Computed values

When Au3Ga3S3Te2Se in P31m is calculated with rVV10 (remark: without LO-TO splitting), the highest zone-center phonon is 289 cm⁻¹.
We ran DFT-HSE06 on HfTi$_2$GeC$_4$ in No. 156 (on the lattice of HfTi2SiC4) and found that its computed smallest direct gap is 1.655 eV.
We ran PET-MAD-S 1.6 (machine-learned potential) on V$_3$Cu$_2$ in No. 139 (at 6 GPa) and found that its lowest optical phonon at the zone centre (negative if imaginary) is 153.8 cm⁻¹.
When Zn$_3$In in No. 194 is calculated with r2SCAN+SOC, the volume is 17.7 Å³ per atom.
We ran DFT-PBEsol on Pt3C in R-3c and found that its formation energy is 0.36 eV per atom.
We ran DFT-r2SCAN on wurtzite boron monophosphide (+1% biaxial strain in the (10-10) plane) and found that its lattice constant c is 5.343 Å, its density is 2.927 g/cm³, its mean distance to the nearest neighbour is 1.960 Å, its shortest distance from B to its first shell of neighbours is 1.960 Å, its longest distance from B to its first shell of neighbours is 1.998 Å and its strain normal to the (10-10) plane is -0.173 %. Measurements on unstrained BP (F-43m) find a density of 2.9 g/cm³.
We ran DFT-r2SCAN on ordered Cd$_{0.2}$Mg$_{0.8}$S$_{0.8}$Se$_{0.2}$ in No. 119 and found that its lowest optical phonon at the zone centre (negative if imaginary) is 53.50 cm⁻¹, its mean electronic relative permittivity is 4.154, its long-wavelength refractive index (mean over directions) is 2.038 and its birefringence (extraordinary less ordinary index) is -0.006.
We ran PBEsol+D3(BJ) on MgS2O6 in R3 and found that its volume is 13.5 Å³ per atom.
We ran DFT-r2SCAN on PdCuGa$_2$ in No. 123 (on the lattice of PdCuAl2) and found that its density of states within about 0.2 eV of the Fermi level is 0.196 states/eV per atom, its Drude plasma energy (mean over directions) is 7.315 eV, its Drude plasma energy (in the basal plane) is 7.457 eV, its Drude plasma energy (along c) is 7.024 eV, its resistivity times mean free path, ρλ (mean over directions) is 11.31 10⁻¹⁶ Ω m² and its resistivity times mean free path, ρλ (in the basal plane) is 11.00 10⁻¹⁶ Ω m².
We ran PET-MAD-S 1.6 (machine-learned potential) on Ti$_3$InB in No. 221 and found that its formation energy is -0.48 eV per atom.
We ran DFT-HSE06 on ordered In$_{0.2}$Ga$_{0.4}$Al$_{0.4}$N in No. 160 and found that its formation energy is -0.72 eV per atom.
We ran DFT-r2SCAN on Mn4Co4BiSb3 in P-43m (on the lattice of Mn4Rh4BiSb3) (remark: doubtful: the cells may be in different spin or electronic states, so their differences needn't come from the stated change) and found that its lowest optical phonon at the zone centre (negative if imaginary) is -169.2 cm⁻¹.
We ran OFR2 on ordered TaTiGe$_{0.5}$Si$_{0.5}$ in No. 99 and found that its density of states within about 0.2 eV of the Fermi level is 0.544 states/eV per atom.
We ran r2SCAN50 on In$_6$NP$_4$As in No. 156 and found that its volume is 23.5 Å³ per atom.
We ran r2SCAN+D3(BJ) on ZrSe$_2$I$_2$ in No. 12 (-1% biaxial strain in the (001) plane) and found that its lowest optical phonon at the zone centre (negative if imaginary) is 47.45 cm⁻¹.
When antiperovskite Sr$_3$SnO (-2.4% biaxial strain in the (001) plane) is calculated with r2SCAN+SOC, the volume is 26.3 Å³ per atom.